With rev-vdW-DF2, we obtain for loss of one H atom from adsorbed CH₃CCH₃ to the surface, forming CH₃CCH₂* and H*, on Si-terminated TiSi₂ (C54) (111) (remark: this method missed its lab check) an activation barrier relative to the adsorbed reactant of 0.41 eV. With optB88-vdW//rev-vdW-DF2, we obtain for the reaction Ni(dmap)* → Ni(CH3N(CH3)CHCH(CH3)O)* + H* on Ni/Si-terminated NiSi(111) (dmap: 1-dimethylamino-2-propoxide) (remark: the same calculation in rev-vdW-DF2 missed its lab check) an activation barrier relative to the adsorbed reactant of 1.66 eV. Calculations on Al(CH₃)₂Cl* ⟶ Al(CH₃)₂* + Cl* at the Al-terminated (110) facet of γ-phase TiAl with rev-vdW-DF2 (remark: this method missed its lab check; the top lies below the separated reactants or products) yield an activation barrier relative to the adsorbed reactant of 0.20 eV and a saddle-point energy with respect to the gaseous reactant of -1.11 eV. Calculations on the reaction SiH2F2* → SiH2F* + F* on Si-terminated hexagonal MoSi2(10-11) with r2SCAN+rVV10//rev-vdW-DF2 (remark: the same calculation in rev-vdW-DF2 missed its lab check) yield an activation barrier relative to the adsorbed reactant of 0.76 eV and a saddle-point energy with respect to the gaseous reactant of 0.50 eV. With rev-vdW-DF2, we obtain for the reaction CHCHCHCHCCCHCH* → CHCHCCCHCH* + C2H2* on Si-terminated IrSi(011) (axes b < a < c) (remark: this method missed its lab check) an activation barrier relative to the adsorbed reactant of 1.29 eV. With RPBE//rev-vdW-DF2, we obtain for CH₂NH₂* → CH₂* + NH₂* on N/Ti-terminated TiN(100) an activation barrier relative to the adsorbed reactant of 1.43 eV. Calculations on CHCCHC(ads) → CCHCC(ads) + H(ads) on the Co(0001) surface with r2SCAN+rVV10//rev-vdW-DF2 (remark: the same calculation in rev-vdW-DF2 missed its lab check; its magnetic state may differ from rev-vdW-DF2's) yield an activation barrier relative to the adsorbed reactant of 1.31 eV. Calculations on CH₃CHOH(ads) → CH₃CHO(ads) + H(ads) on the Ru(0001) surface with r2SCAN+rVV10//rev-vdW-DF2 (remark: the same calculation in rev-vdW-DF2 missed its lab check) yield an activation barrier relative to the adsorbed reactant of 0.80 eV. With rev-vdW-DF2, we obtain for the reaction Rh(acac)* → Rh(CH3C(O)CHC(CH2)O)* + H* on Rh(111) (acac: acetylacetonate) (remark: this method missed its lab check) an activation barrier relative to the adsorbed reactant of 0.35 eV. Calculations on the reaction Ir(acac)(CO)2* → Ir(CH3C(O)CC(CH3)O)(CO)2* + H* on Ir(111) (acac: acetylacetonate) with rev-vdW-DF2 (remark: this method missed its lab check) yield an activation barrier relative to the adsorbed reactant of 1.02 eV and a saddle-point energy with respect to the gaseous reactant of -1.97 eV. With optB88-vdW//rev-vdW-DF2, we obtain for the surface reaction CC(O)CC(C)O_ads → CC(C)O_ads + CCO_ads over Mo(321) (remark: the same calculation in rev-vdW-DF2 missed its lab check) an activation barrier relative to the adsorbed reactant of 1.28 eV. Calculations on decomposition of surface-bound Ti(CH₂) to Ti* and CH₂* on Al-terminated Al₃Ti (110) with optB88-vdW//rev-vdW-DF2 (remark: the same calculation in rev-vdW-DF2 missed its lab check; the program warned about an electronic state) yield an activation barrier relative to the adsorbed reactant of 0.69 eV. Calculations on dissociation of adsorbed CH₃CCHCH into adsorbed CH₂CCHCH and an adsorbed H atom on Si-terminated PtSi(011) (axes b < a < c) with optB88-vdW//rev-vdW-DF2 (remark: the same calculation in rev-vdW-DF2 missed its lab check) yield an activation barrier relative to the adsorbed reactant of 1.12 eV. With r2SCAN+rVV10//rev-vdW-DF2, we obtain for the reaction C2H4* → CH2CH* + H* on Si-terminated tetragonal WSi2(112) (remark: the same calculation in rev-vdW-DF2 missed its lab check) an activation barrier relative to the adsorbed reactant of 1.31 eV and a saddle-point energy with respect to the gaseous reactant of -0.31 eV. Calculations on the reaction Rh(acac)(CO)2* → Rh(CH3C(O)CHC(CH2)O)(CO)2* + H* on Si-terminated MnP-type RhSi(011) (axes b < a < c) (acac: acetylacetonate) with optB88-vdW//rev-vdW-DF2 (remark: the same calculation in rev-vdW-DF2 missed its lab check) yield an activation barrier relative to the adsorbed reactant of 0.33 eV and a saddle-point energy with respect to the gaseous reactant of -2.60 eV. With RPBE//rev-vdW-DF2, we obtain for COOH* → CO* + OH* on Al/Sc-terminated Al₃Sc(111) an activation barrier relative to the adsorbed reactant of 0.37 eV.